Calculated properties

## La3GaBr3 (space group Pm-3m, cubic), r2SCAN structure
HSE results
remark: without dispersion, so weakly bound layers or chains may lie too far apart
mean Fermi velocity vF: 7.22 ×10⁵ m/s

## the gas-phase ligand exchange WOCl4 + Zn(C2H5)2 → WO(C2H5)Cl3 + Zn(C2H5)Cl
CCSD(T)//ωB97X-D3(BJ) results
remark: not checked against measurements
enthalpy of reaction at 298 K: -75.0 kJ mol⁻¹

## gaseous Zr(NMe2), name: (dimethylamido)zirconium
ωB97M-V//ωB97X-D3(BJ) results
remark: not checked against measurements; a ground state's spin is unsure
VIE: 5.84 eV
adiabatic ionisation potential (AIP) for forming the rearranged cation: 5.74 eV
adiabatic electron affinity: 0.42 eV

## peroxy linkage formed by self-trapped holes (charge state +2) in an amorphous oxide of In and Zn in the atomic ratio 1:1, on atoms within a few Å of an O site at the top of the valence band, originally bonded to Zn at 1.90 Å, Zn at 1.92 Å, In at 2.13 Å
HISS results
remark: a learned potential made the glass; not checked against measurements, and a related check on crystals missed; a single hole may be bound too weakly; one site in one model; includes a lasting rearrangement of the glass
effective Hubbard correlation energy U of the defect: -1.13 eV

## elementary step *Co(tmeda)Cl2 + *AlCl2 → *Co(tmeda)Cl + *AlCl3 on CoAl(110) (Al/Co-terminated), tmeda: tetramethylethylenediamine
harmonic transition-state theory on r²SCAN+rVV10//rev-vdW-DF2 results
remark: the same calculation in rev-vdW-DF2 missed its lab check on barriers; the energy of spin polarization is rev-vdW-DF2's; a lower minimum than the products' lies just after the saddle; only an estimate, as no saddle converged; the slab's lower magnetic state isn't used
log₁₀(k_−1/s⁻¹), reverse step, per site with θ = 1 for each reacting adsorbate, T = 300 °C: 8.3

## InGaZnO4 (amorphous, low density, 5.24 g/cm³), O atom (neighbours Zn at 1.88 Å (which has 3 O), Zn at 1.89 Å (4 O), Zn at 2.08 Å (4 O), In at 2.17 Å (5 O)), defect-free, quenched sample 1, 1 eV broadening, energy scale calibrated to ZnO's measured peak
r²SCAN with half a core hole results
remark: not checked against measurements; a learned potential made the glass
O K-edge absorption cross section at the 1st of 3 peaks: 1.16 Mb
O K-edge XAS peak cross-section (peak 2 of 3): 1.04 Mb
oxygen K-edge X-ray absorption cross section at peak 3 of 3: 0.49 Mb

## a-SiOₓ (x = 1.75, Si40O70 model), reaction Si-Si + HF → Si-F + H-Si of one molecule with one Si-Si bond, at one 2.38 Å bond picked as typical, with the attacked Si bonded to 3 O and 1 Si, and the leaving Si to 3 O and 1 Si at angles of 109°, 110° and 117° to the bond
r²SCAN on r²SCAN+rVV10 geometries results
remark: the same calculation in r2SCAN+rVV10 missed its lab check on reaction energies; the glass is a bond-switching model
overall reaction energy from the free gas molecule and guest-free glass to the product (negative if downhill): -1.02 eV

## the reaction cyclo[CH(SiH2)CHCHCHCH]* → (Cp)* + SiH2* on Co/Si-terminated CoSi(100)
harmonic transition-state theory on optB88-vdW//rev-vdW-DF2 results
remark: the same calculation in rev-vdW-DF2 missed its lab check on barriers
log10(kf/s⁻¹) at 200 °C: 5.7
log10(kf/s⁻¹) at 300 °C: 7.1
log10(kf/s⁻¹) at 400 °C: 8.1
log₁₀(k_−1/s⁻¹), reverse step, per site with θ = 1 for each reacting adsorbate, T = 300 °C: 8.9

## Co self-adatom on Co(0001) with 25 at.% Bi in the outermost layer
RPBE results
remark: the same calculation in r2SCAN+rVV10 missed its lab check on metal adatoms; the added element's arrangement is assumed; one such structure, met by chance
adsorption energy from the free atom, once it has entered or rearranged the surface: -4.546 eV

## calcium and tantalum co-doped AlN, hexagonal BN-like polymorph with planarity enforced, 16.7% and 8.33% of cation sites respectively, stress-free, one quasi-random Al36Ca8Ta4N48 cell
r²SCAN+rVV10 results
effective CN of N: 4.2
mean interatomic distance from N to its bonded neighbors: 1.993 Å

## the aqueous cleavage of the Si-N bond of SiF-NH at a corner of the cage Si4(NH)6, whose other corners bear H (a cluster model of silicon nitride) by acid hydrolysis with H3O⁺, 3 further explicit waters, etchant at 1 mol/L, associative path
ωB97M-V/SMD//B3LYP-D4 results
remark: this method missed its lab check
reactant-complex free energy at 25 °C, referenced to the free reactants: 1.4 kJ mol⁻¹
activation free energy from the separated reactants to the first transition state (Si–O bond formation) at 25 °C: 13.0 kJ mol⁻¹
free energy ΔG of the reaction intermediate referenced to infinitely separated reactants (adduct, 25 °C): -18.3 kJ mol⁻¹
Gibbs free energy ΔG at 25 °C of the second transition state, involving cleavage of the Si–N bond and 3 hydrogen transfers, referenced to infinitely separated reactants: -15.9 kJ mol⁻¹
Gibbs free energy change from the separated reactants to the product complex at 25 °C: -124.4 kJ mol⁻¹

## amorphous SiO2 with 4.1 OH per 100 Å² of surface, reaction [C6H4N3]* + Ru(tmm)(CO)3 → [C6H4N3]Ru(tmm)(CO)2* + CO (Ru(tmm)(CO)3 = tricarbonyl(trimethylenemethane)ruthenium) at a full inhibitor layer of benzotriazole (bound by benzotriazole + OH* → C6H4N3* + H2O; 2.1 per nm²), less one molecule per cell,, 1.45 nm² cell
ωB97M-V//r²SCAN+rVV10 results
remark: not checked against measurements; a lower path may exist; an unconfirmed saddle; one patch of a glass that a learned potential made; the reference layer relaxed to a lower form; the slab has a lower form
ETS relative to the separated reactants: 1.17 eV
activation energy Ea referenced to the adsorbed state: 1.97 eV